Computed values

Formula, Symmetry, Method, Energy of mixing from ZrTiO4 and HfTiO4 in the Pc structure [meV/atom]
HfO8Ti2Zr, P1, PET-OMat-S (machine-learned potential), 0.233